formula  case  method  result
the gas-phase reaction MoOF4 + HOSiH2OSiH2OH → MoO(OSiH2OSiH2OH)F3 + HF  second reactant: a molecular model of a pair of neighbouring silanols; surface modeled: silica  ωB97X-D3(BJ)  S(TS) − S(separated reactants) at 298 K and 1 bar on the singlet spin surface -192.7 J/(mol K); ZPVE term in the enthalpy barrier for the singlet channel with respect to infinitely separated reactants -3.6 kJ/mol
gas-phase abstraction reaction of H atoms with Si(OCH3)4 to give Si(OCH2)(OCH3)3 and H2  -  ωB97X-D3(BJ)  entropy of activation at 298 K with respect to the free reactants (doublet channel, 1 bar standard state) -90.9 J/(mol K); zero-point energy correction to the activation enthalpy from separated reactants (doublet pathway) -6.0 kJ/mol
gas-phase protolysis Ru(EtCp)2 + CH3OH → Ru(CH3O)(EtCp) + EtCpH  EtCpH: 1-ethylcyclopentadiene  ωB97X-D3(BJ)  S(TS) − S(separated reactants) at 298 K and 1 bar on the singlet spin surface -161.5 J/(mol K); ZPVE term in the enthalpy barrier for the singlet channel with respect to infinitely separated reactants -10.1 kJ/mol
vapor-phase conversion of RhCl(PF3)2 and Zn(C2H5)2 into Rh(C2H5)(PF3)2 and Zn(C2H5)Cl by exchange of ligands  -  ωB97X-D3(BJ)  S(TS) − S(separated reactants) at 298 K and 1 bar on the singlet spin surface -214.6 J/(mol K); ZPVE term in the enthalpy barrier for the singlet channel with respect to infinitely separated reactants 3.2 kJ/mol